Simulation summary

crystal & space group & functional & heat of formation [eV/atom] \\
\hline
Nb₅TaC₃Se₆ & Cm, no. 8 & HSE06+D3(BJ) & -0.94 \\